formula  symmetry  method  result
lutetium indium nitride Lu3InN2  P63/mmc, hexagonal  r2SCAN  crystal density 10.74 g/cm3; formation energy ΔEcp relative to the most competing phases 24 meV atom⁻¹; atomisation energy per atom 5.68 eV atom⁻¹; DOS(EF) 0.29 per eV per atom
mercury beryllium selenide Hg3BeSe4  I-42m, tetragonal  r2SCAN  crystal density 7.47 g/cm3; formation energy ΔEcp relative to the most competing phases 29 meV atom⁻¹; atomisation energy per atom 2.31 eV atom⁻¹
calcium zinc oxide CaZn4O5  Cmc21, orthorhombic  r2SCAN+rVV10  crystal density 5.02 g/cm3; formation energy ΔEcp relative to the most competing phases 61 meV atom⁻¹; atomisation energy per atom 4.23 eV atom⁻¹
zirconium nitride chloride  R-3m, rhombohedral  r2SCAN+D4  crystal density 4.45 g/cm3; formation energy ΔEcp relative to the most competing phases -189 meV atom⁻¹